Calculated properties

silicon (110), monolayer hydrogen-terminated (one H per top Si atom), after 9.6 H per nm² are replaced by bromine, periodic surface cell, 1.25 nm² in area by r2SCAN+rVV10 (remark: a rebuilt layer, which a real surface needn't reach; from a provisional projection) -> mean ICOHP of the intact back bonds to Si before the modification (surface Si bonded to 1 Br of the added atoms) -5.56 eV, mean ICOHP of the intact back bonds to Si after the modification (surface Si bonded to 1 Br of the added atoms) -5.48 eV